{"compound": "polar orthorhombic HfO2", "space_group": "Pca2_1", "system": "pair made of Sr substituting for Hf and Sr substituting for Hf (Sr_Hf–Sr_Hf), charge 0, spin 1, about C1 symmetry, nucleus: O with 2 Hf at 2.02 to 2.07 Å, 1 O at 2.23 Å and 1 Sr at 2.57 Å, 3.14 Å from the atom with the most spin", "method": "r2SCAN on HSE06 geometries", "remark": "the electron may be partly the host's own", "¹⁷O nuclear quadrupole coupling e²Qq/h [MHz]": -7.96, "Voronoi spin population of the atom [electrons]": 0.485}
{"compound": "m-ZrO2", "system": "pair made of La substituting for Zr and Ta substituting for Zr (La_Zr–Ta_Zr), charge +1, spin 1/2, about C1 symmetry, nucleus: O with 3 Zr at 2.06 to 2.16 Å, 2.79 Å from the atom with the most spin", "method": "r2SCAN on HSE06 geometries", "remark": "a lower, rearranged state exists; the sign means little, as η is near 1", "¹⁷O nuclear quadrupole coupling e²Qq/h [MHz]": -0.51}
{"compound": "sapphire (Al2O3)", "system": "Ir substituting for Al (Ir_Al), charge +3, spin 3/2, about C3 symmetry, nucleus: O with 1 Ir at 1.87 Å and 3 Al at 1.93 to 2.12 Å, 1.87 Å from the atom with the most spin, mean of 3 alike", "method": "r2SCAN on HSE06 geometries", "¹⁷O nuclear quadrupole coupling e²Qq/h [MHz]": -3.87, "Voronoi spin population of the atom [electrons]": 0.283}